Simulation summary

ordered Zr0.5Ti0.5N (No. 187) by PBEsol => N(E) within ~0.2 eV of E_F 0.275 states/eV per atom, average Fermi velocity 4.300 10⁵ m/s, G_VRH 149.8 GPa, E_VRH 379.7 GPa, elastic tensor component C11 513.3 GPa, elastic tensor component C12 153.5 GPa
TiTaNb2 (No. 216) by HSE06 => N(E) within ~0.2 eV of E_F 1.429 states/eV per atom, average Fermi velocity 4.882 10⁵ m/s